{"formula": "trigonal Nb2Pt3S6Se4", "sg": "P3m1, trigonal", "case": "neutral S vacancy (V_S) (site 1 of 6), 45 atoms/cell", "xc": "r²SCAN+D3(BJ)", "average outward relaxation of the first-neighbor shell around the defect [Å]": 0.380, "largest host-atom relaxation distance [Å]": 0.417}
{"formula": "tetragonal ScCo2NiC", "sg": "P4/mmm, tetragonal", "case": "neutral Sc on the Ni site (Sc_Ni), 30 atoms/cell", "xc": "DFT-PBEsol", "average outward relaxation of the first-neighbor shell around the defect [Å]": 0.356, "largest host-atom relaxation distance [Å]": 0.421}
{"formula": "P", "sg": "Amm2", "case": "neutral P vacancy (site 3 of 4), 24-atom cell", "xc": "r²SCAN+D3(BJ)", "average outward relaxation of the first-neighbor shell around the defect [Å]": -0.274, "largest host-atom relaxation distance [Å]": 0.852}
{"formula": "hexagonal LuAl3C3", "sg": "P63/mmc, hexagonal", "case": "neutral Al vacancy (V_Al) (3-fold site), 56 atoms/cell", "xc": "DFT-r2SCAN", "average outward relaxation of the first-neighbor shell around the defect [Å]": 0.095, "largest host-atom relaxation distance [Å]": 0.095}
{"formula": "rhombohedral SnZnGe2O6", "sg": "R3, rhombohedral", "case": "neutral O vacancy (V_O) (2-fold site), 40 atoms/cell", "xc": "DFT-r2SCAN", "average outward relaxation of the first-neighbor shell around the defect [Å]": 0.144, "largest host-atom relaxation distance [Å]": 0.629}
{"formula": "monoclinic AgInSeO5", "sg": "C2/c, monoclinic", "case": "neutral O vacancy (V_O) (3-fold site), 32 atoms/cell", "xc": "DFT-r2SCAN", "average outward relaxation of the first-neighbor shell around the defect [Å]": -0.385, "largest host-atom relaxation distance [Å]": 0.982}
{"formula": "tetragonal MgY4Ga3", "sg": "P4/mmm, tetragonal", "case": "neutral Ga vacancy (V_Ga) (site 2 of 3), 32 atoms/cell", "xc": "DFT-r2SCAN", "average outward relaxation of the first-neighbor shell around the defect [Å]": -0.048, "largest host-atom relaxation distance [Å]": 0.085}
{"formula": "tetragonal TaPd14Cu", "sg": "P4/mmm, tetragonal", "case": "neutral Cu on the Pd site (Cu_Pd) (site 3 of 5), 32 atoms/cell", "xc": "DFT-r2SCAN", "average outward relaxation of the first-neighbor shell around the defect [Å]": -0.024, "largest host-atom relaxation distance [Å]": 0.040}
{"formula": "orthorhombic GaAl2P2Sb", "sg": "Imm2, orthorhombic", "case": "neutral Sb on the Ga site (Sb_Ga), 30 atoms/cell", "xc": "DFT-r2SCAN", "average outward relaxation of the first-neighbor shell around the defect [Å]": 0.251, "largest host-atom relaxation distance [Å]": 0.421}
{"formula": "tetragonal WCoNi2", "sg": "I-4m2, tetragonal", "case": "neutral Ni on the W site (Ni_W), 32 atoms/cell", "xc": "DFT-r2SCAN", "average outward relaxation of the first-neighbor shell around the defect [Å]": -0.022, "largest host-atom relaxation distance [Å]": 0.046}
{"formula": "trigonal SrAu2AgZn2", "sg": "P-3m1, trigonal", "case": "neutral Au on the Ag site (Au_Ag), 36 atoms/cell", "xc": "DFT-r2SCAN", "average outward relaxation of the first-neighbor shell around the defect [Å]": 0.002, "largest host-atom relaxation distance [Å]": 0.039}
{"formula": "SrPd3P", "sg": "C2/m", "case": "neutral Pd-on-Sr antisite, 30-atom cell", "xc": "DFT-r2SCAN", "average outward relaxation of the first-neighbor shell around the defect [Å]": -0.081, "largest host-atom relaxation distance [Å]": 0.285}